At the PBEsol level, the (101) surface of Au4Cu [I4/mmm] (11.3 Å film) shows a surface energy σ of 1.34 J/m2. In the lab, Cu0.2Au0.8 (alloy) shows a mean surface energy of 1.14 J/m² (1123 K).
At the LDA level, SnCo2Zr2 (100) [P4/mbm, no. 127] (10.6 Å thick film) shows an average DOS within approximately ±0.2 eV of the Fermi level of 0.736 states/eV per atom.